Bi2GeTe4 in R-3m; HSE06; computed bandgap 0.8 eV; vs experimental value: band gap 0.18 eV